ωB97M-V//ωB97X-D3(BJ) gives the gas-phase ion-pair formation e⁻ + GaF3(SMe2) → GaF2(SMe2)⁺ + F⁻ + e⁻ (remark: not checked against measurements) a thermochemical threshold at 0 K of 9.01 eV.
r2SCAN-D4//ωB97X-D3(BJ) predicts that the gas-phase ion-pair formation e⁻ + CuS → Cu⁺ + S⁻ + e⁻ (remark: not checked against measurements) has a thermochemical threshold at 0 K of 9.32 eV.